Simulation summary

formula & theory & E$_{form}$ [eV/atom] \\
\hline
L21 ScCo$_{2}$Sn & r²SCAN & -0.36 \\